Simulation summary

We ran r2SCAN on a neutral Sr vacancy (8-fold site) in Sr₃Fe₂O₄Cl₂ (I4/mmm, tetragonal) (33-atom cell) and found that its density of states N(E) averaged over approximately EF ± 0.4 eV is 0.200 states/eV per atom, its spin polarization ratio near the Fermi energy is -58.80 %, its net spin magnetization integrated over the cell is 24.49 Bohr magnetons and its highest spin moment of any atom is 3.631 Bohr magnetons.
We ran rVV10 on UCu₂As₂ (P3̄m1, trigonal) and found that its density of states N(E) averaged over approximately EF ± 0.4 eV is 0.733 states/eV per atom, its spin polarization ratio near the Fermi energy is 88.31 % and its highest spin moment of any atom is 1.859 Bohr magnetons.